Calculated properties

We ran PBEsol on La1 Nb1 Pb2 S6 (space group Pmm2, No. 25) and found that its formation enthalpy is -0.89 eV per atom.